Computed values

At the r2SCAN+rVV10 level, a free-standing (100) film of 6 cation layers cut from cubic (Fm-3m) HfO2 (with 2 H2O taken up on each face per 25 Å² cell) (remark: not checked against measurements; the lowest empty level may be a vacuum state; the film left that phase as it relaxed, and what it became depends on the search; sensitive to the arrangement of H; the k-mesh can miss a band edge) shows a higher-vacuum-level-side electron affinity of 1.69 eV, an E_EA on the low-vacuum-level side of the slab of 0.46 eV and a computed band gap (counting any surface states) of 4.9 eV. According to DFT (r2SCAN), a substitutional fluorine impurity at the oxygen site paired with an oxygen vacancy in tetragonal ZrSiO₄ in I4₁/amd, No. 141 (charge -1, atom: Zr with 6 O at 2.12 to 2.30 Å and 1 F at 2.28 Å, 2.3 Å from the defect) has a ground-state Bader charge of Zr of 2.52 e and a change in Zr Bader charge relative to the perfect crystal of -0.23 e. According to DFT (r2SCAN), one N atom replacing one O atom in amorphous Ga-Zn oxide (Ga:Zn atomic ratio 2:1) (at a host O position coordinated by Ga (1.94 Å), Zn (1.97 Å), Zn (1.98 Å), Ga (2.13 Å) before substitution, with the Fermi level at the conduction band bottom and ½N₂, ½O₂ as references) (remark: a learned potential made the glass; not checked against measurements, and a related check on crystals missed; one site in one model; includes a lasting rearrangement of the glass) has a charged-state formation energy (q = +1) of 5.89 eV. At the r2SCAN+rVV10 level, the ligand transfer F* + SiBr4 → Br* + SiFBr3, which hands Br to a top Zr atom (originally bonded to 6 F) on ZrF₄ (β polymorph), (100) surface (lateral cell area of 1.54 nm²) (remark: not checked against measurements; the product has a lower form) shows a reaction energy from the separated reactants to the separated products of 0.03 eV and a desorption energy of the volatile product of 0.75 eV.